r²SCAN+rVV10 predicts that (cyclopentadienyl)tris(dimethylamido)hafnium adsorbed on a full inhibitor layer of acetylacetone (enol) (bound by Hacac → C5H7O2* + ½ H2; 2.7 per nm²) on bare Cu(111) slab (1.48 nm² of surface per supercell) (remark: the inhibitors move aside, over an unknown barrier) has a minimum interatomic distance between H of the adsorbed molecule and Cu of the substrate surface of 2.67 angstrom, a height of the precursor Hf atom above the topmost heavy atom of the undisturbed layer of 2.7 angstrom and a net Bader charge of the adsorbed molecule of -0.01 e.